At the r2SCAN level, Ba3IrO6 [C2/m] (-2.4% biaxial strain in the (010) plane) shows a volume of 16.5 Å3/atom.